Calculated properties

When the reaction HfCl4 → HfCl3* + Cl* on amorphous HfO2 with 6.7 F per nm² (1.19 nm² cell, gas at 10 Pa) is calculated with transition-state theory on HSE06-D3(BJ)//r2SCAN+rVV10 (remark: r2SCAN+rVV10 missed its lab check on sticking probabilities; a lower path may exist; an unconfirmed saddle; one patch of a glass that a learned potential made; the saddle may be that of another motion; the slab has a lower form; with estimated vibrations), the log10 of the reverse rate constant in s⁻¹ (250 °C) is 7.5.
We ran transition-state theory on rev-vdW-DF2//r2SCAN+rVV10 on the reaction Ru(tmm)(CO)3 → Ru(CO)3* + tmm* (Ru(tmm)(CO)3 = tricarbonyl(trimethylenemethane)ruthenium) on O-precovered W(110) (θ = 0.5 ML, threefold hollows, 2×1 structure) (1.13 nm² surface unit cell, gas-phase pressure of 10 Pa) (remark: this method missed its lab check on sticking probabilities; a bond of the adsorbed molecule is much longer than in the gas; a lower, reacted state exists; a structure isn't fully relaxed; the saddle covers only part of the step; the saddle may be that of another motion; with estimated vibrations) and found that its log10 of the net rate per site in s⁻¹, ignoring competing reactions (150 °C) is -5.8, its log10 of the net rate per site in s⁻¹, ignoring competing reactions (250 °C) is -5.2, its log10 of the net rate per site in s⁻¹, ignoring competing reactions (350 °C) is -4.8 and its log10 of the net rate per site in s⁻¹, ignoring competing reactions (450 °C) is -4.4.
We ran transition-state theory on r2SCAN+rVV10 on the reaction C10H23OSi* + H2 → C10H24OSi + H* at a full inhibitor layer of (dimethylamino)dimethyl(octyl)silane (bound by SiMe2(nOct)(NMe2) + H* → SiC10H23* + C2H7N; 2.7 per nm²) on amorphous Al2O3 surface with an OH density of 7.2 nm⁻² (1.11 nm² surface unit cell, gas-phase pressure of 10 Pa) (remark: this method missed its lab check on layers' densities and losses; crowded by its periodic images; includes a surface proton's move; one patch of a glass that a learned potential made; the slab has a lower form) and found that its Arrhenius activation energy of the reaction from the adsorbed state (250 °C) is 1.77 eV, its log10 of the prefactor of the reaction from the adsorbed state in s⁻¹ (250 °C) is 11.5 and its log10 of the rate constant of the reaction from the adsorbed state in s⁻¹ (250 °C) is -5.6.
When the reaction TiI4 → TiI3* + I* at a full inhibitor layer of butanethiol (bound by BuSH → C4H9S* + ½ H2; 5.7 per nm²) on bare Ru(0001) (1.57 nm² cell, gas at 10 Pa) is calculated with transition-state theory on r2SCAN+rVV10 (remark: not checked against measurements; from a constrained structure, not a true saddle; its electronic state is in doubt; the inhibitors move aside, over an unknown barrier; the top may be a constrained point on the way into the layer; with estimated vibrations), the log10 of the prefactor of the reaction from the adsorbed state in s⁻¹ (400 °C) is 12.8 and the log10 of the rate constant of the reaction from the adsorbed state in s⁻¹ (400 °C) is -15.3.
We ran r2SCAN+rVV10 on bis(cyclopentadienyl)dihydridomolybdenum adsorbed on a full inhibitor layer of acetic acid (bound by AcOH + OH* → C2H3O2* + H2O; 3.4 per nm²), less one molecule per cell, on amorphous SiO2 surface with an OH density of 4.1 nm⁻² (lateral cell area: 1.45 nm²) (remark: one patch of a glass that a learned potential made; the slab has a lower form) and found that its shortest distance from the molecule's H to an inhibitor's O is 2.50 Å, its height of the precursor's Mo above the undisturbed layer's top heavy atom is 0.7 Å and its net Bader charge of the adsorbed molecule is 0.02 e.
We ran r2SCAN+rVV10 on bis(N,N'-diisopropylacetamidinato)cobalt adsorbed on amorphous Si3N4 with surface densities of 4.3 NH2 and 4.3 NH per nm² (lateral cell area: 2.33 nm²) (remark: one patch of a glass that a learned potential made; the slab has a lower form) and found that its shortest distance from the molecule's N to the surface's H is 2.15 Å and its net Bader charge of the adsorbed molecule is -0.01 e.
When the reaction Mo(CO)6 → Mo(CO)5* + CO* at a full inhibitor layer of acetylacetone (enol) (bound by Hacac → C5H7O2* + ½ H2; 3.4 per nm²), less one molecule per cell, on clean TiN(100) (lateral cell area: 1.78 nm²) is calculated with rev-vdW-DF2//r2SCAN+rVV10 (remark: not checked against measurements), the reaction energy (from the separated reactants to the adsorbed products) is 0.21 eV.
When the reaction [C4H9S]* + InCp → C5H5* + [C4H9S]In (InCp = (cyclopentadienyl)indium) at a full inhibitor layer of butanethiol (bound by BuSH → C4H9S* + ½ H2; 5.9 per nm²) on Mo(110) (clean surface) (1.54 nm² surface unit cell, gas-phase pressure of 10 Pa) is calculated with transition-state theory on r2SCAN+rVV10 (remark: not checked against measurements; a higher saddle may lie on the way; an unconfirmed saddle; with estimated vibrations), the Arrhenius activation energy of the reaction from the adsorbed state (250 °C) is 2.17 eV, the log10 of the prefactor of the reaction from the adsorbed state in s⁻¹ (250 °C) is 11.7, the log10 of the rate constant of the reaction from the adsorbed state in s⁻¹ (250 °C) is -9.1 and the log10 of the reaction probability per collision (250 °C) is -23.6.
We ran transition-state theory on optB88-vdW//r2SCAN+rVV10 on the reaction O-H* + MoO2Cl2 → O-MoO2Cl* + HCl at a full inhibitor layer of ethanol (bound by EtOH + OH* → C2H5O* + H2O; 3.4 per nm²), less one molecule per cell, on amorphous MoO3 slab with a surface OH density of 4.1 per nm², modeling the native oxide on molybdenum (1.46 nm² surface unit cell, gas-phase pressure of 10 Pa) (remark: not checked against measurements; from a constrained structure, not a true saddle; one patch of a glass that a learned potential made; with estimated vibrations) and found that its log10 of the rate constant of the reaction from the adsorbed state in s⁻¹ (400 °C) is 7.6.
When the reaction Ru(tmm)(CO)3 → Ru(CO)3* + tmm* (Ru(tmm)(CO)3 = tricarbonyl(trimethylenemethane)ruthenium) at a full inhibitor layer of 2,2,6,6-tetramethyl-3,5-heptanedione (enol) (bound by Hthd → C11H19O2* + ½ H2; 1.3 per nm²) on Cu(111) (clean surface) (1.48 nm² surface unit cell, gas-phase pressure of 10 Pa) is calculated with transition-state theory on rev-vdW-DF2//r2SCAN+rVV10 (remark: not checked against measurements; a higher saddle may lie on the way; from a constrained structure, not a true saddle; the inhibitors move aside, over an unknown barrier; the top may be a constrained point on the way into the layer; with estimated vibrations), the Arrhenius activation energy of the reaction from the adsorbed state (250 °C) is 0.53 eV, the log10 of the rate constant of the reaction from the adsorbed state in s⁻¹ (250 °C) is 7.9, the log10 of the reverse rate constant in s⁻¹ (250 °C) is 2.1 and the log10 of the forward rate per site in s⁻¹, ignoring the reverse reaction (250 °C) is -4.9.
We ran transition-state theory on optB88-vdW//r2SCAN+rVV10 on MoO2Cl2 adsorbed on a full inhibitor layer of aniline (bound by aniline → C6H6N* + ½ H2; 3.9 per nm²), less one molecule per cell, on bare c-TaN(100) (distorted) (1.54 nm² surface unit cell, gas-phase pressure of 10 Pa) (remark: not checked against measurements; its electronic state is in doubt; the ideal slab's distortion is peculiar to this cell; with estimated vibrations) and found that its log10 of the equilibrium fractional coverage by the intact molecule, ignoring reactions (400 °C) is 0.0.